DFT results

Formula, Case, Method, Remark, Result
Pt(001)/P4mm-PbTiO₃(001)/Pt(001) junction in short circuit, "21 cation planes thick, ending in TiO2, fcc Pt strained to fit the film, abrupt single-domain model", r2SCAN+rVV10, not checked against measurements, out-of-plane zero-field polarization of the structure in the film's middle 87.9 μC/cm²; electric displacement field in the film's middle 87.2 μC/cm²; out-of-plane strain in the film's middle (relative to the bulk at the same in-plane lattice) -0.5 %; mean out-of-plane polar cation-anion offset in the bulk 0.41 Å
polar Pca2_1 Hf₀.₅Zr₀.₅O₂(001) slab between the (110) faces of two tungsten electrodes shorted together, "8 cation planes thick, ordered alloy, bcc W strained to fit the film, abrupt single-domain model, polarization counted from cubic fluorite, with La in place of all the outermost cations and 1/2 O removed for each outermost cation at its top interface, polarized away from the top interface", r2SCAN+rVV10, not checked against measurements, out-of-plane zero-field polarization of the structure in the film's middle (counted from cubic fluorite) 53.1 μC/cm²; electric displacement field in the film's middle 52.2 μC/cm²; out-of-plane strain in the film's middle (relative to the bulk at the same in-plane lattice) 0.0 %; mean out-of-plane polar cation-anion offset in the bulk 0.29 Å
polar Pca2_1 Hf₀.₅Zr₀.₅O₂(111) slab between the (0001) faces of two ruthenium electrodes shorted together, "6 cation planes thick, ordered alloy, hcp Ru strained to fit the film, abrupt single-domain model, polarization counted from cubic fluorite, with Al in place of all the outermost cations and 1/2 O removed for each outermost cation at its top interface, polarized away from the top interface", r2SCAN+rVV10, not checked against measurements, out-of-plane zero-field polarization of the structure in the film's middle (counted from cubic fluorite) 32.8 μC/cm²; electric displacement field in the film's middle 32.9 μC/cm²; out-of-plane strain in the film's middle (relative to the bulk at the same in-plane lattice) 0.1 %; mean out-of-plane polar cation-anion offset in the bulk 0.17 Å